First-principles data

- CoCu (P3m1, no. 156), +0.5% biaxial strain in the (0001) plane: AM05 density of electronic states g(E) within roughly 0.2 eV on either side of the Fermi level 0.840 states/eV per atom, spin polarization near the Fermi level -59.29 %, largest atomic spin magnetic moment 1.651 μB
- HfTiS₂Se₂, ultrathin sheet, +0.8% uniaxial strain along a shortest lattice vector: PBEsol+SOC density of electronic states g(E) within roughly 0.2 eV on either side of the Fermi level 0.099 states/eV per atom
- Si₂CGe (R3m, no. 160), +0.5% uniaxial strain along [0001]: PBE density of electronic states g(E) within roughly 0.2 eV on either side of the Fermi level 0.224 states/eV per atom
- Ti₂NbTa₂C₅ (R3m, no. 160), -1.5% uniaxial strain along [0001]: PBEsol density of electronic states g(E) within roughly 0.2 eV on either side of the Fermi level 0.322 states/eV per atom, strain-induced change in total energy 3.509 meV/atom, uniaxial normal stress (compression negative) -7.018 GPa
- B2 ZnAu (Pm-3m), on the lattice of TiAu: LDA density of electronic states g(E) within roughly 0.2 eV on either side of the Fermi level 0.248 states/eV per atom, average band velocity magnitude at EF 15.14 10⁵ m/s
- Co₂NiSi₆ (I4/mmm, no. 139), -1% uniaxial strain along [100]: PBE density of electronic states g(E) within roughly 0.2 eV on either side of the Fermi level 0.255 states/eV per atom, strain-induced change in total energy 0.866 meV/atom, uniaxial normal stress (compression negative) -2.039 GPa
- BaAu₂PbO₄ (C2/m, no. 12), +0.75% biaxial strain in the (001) plane: PBE density of electronic states g(E) within roughly 0.2 eV on either side of the Fermi level 0.209 states/eV per atom, strain-induced change in total energy 0.734 meV/atom, mean biaxial stress (tension positive) 0.698 GPa
- NiCu₃Al₃ (Cm, no. 8): rSCAN density of electronic states g(E) within roughly 0.2 eV on either side of the Fermi level 0.228 states/eV per atom